Simulation summary

formula	case	functional	remark	result
Ga vacancy near the interface of Al2O3 on GaN(0001)	0.8 Å into the GaN from interface 1, the Ga face, (0001), of GaN against Al2O3, at a site bonded to 3 N + 1 O	DFT-HSE06	one site in one model; includes a wider rearrangement of the stack; not converged with the cell's size; this method missed its lab check; includes rebonding	position of the vertical -2 → -3 level above the top of the valence band of GaN 2.97 eV; structural relaxation energy after vertical charging, q = -2 to q = -3 0.79 eV; position of the vertical -3 → -2 level above the top of the valence band of GaN 1.54 eV; structural relaxation energy after vertical charging, q = -3 to q = -2 0.64 eV; mass-weighted distortion ΔQ (-2/-3) 3.8 amu^½ Å
vacant N site near the interface of SiO2 on both polar faces of GaN	5.9 Å into the GaN from interface 2, the N face, (000-1), of GaN against SiO2, at a site bonded to 4 Ga	DFT-HSE06	one site in one model; a metastable level; not converged with the cell's size; an unsure charge correction; this method missed its lab check; includes rebonding	position of the vertical +3 → +2 level above the top of the valence band of GaN 1.75 eV; structural relaxation energy after vertical charging, q = +3 to q = +2 1.03 eV; position of the vertical +2 → +3 level above the top of the valence band of GaN -0.33 eV; structural relaxation energy after vertical charging, q = +2 to q = +3 1.05 eV; mass-weighted distortion ΔQ (+3/+2) 8.0 amu^½ Å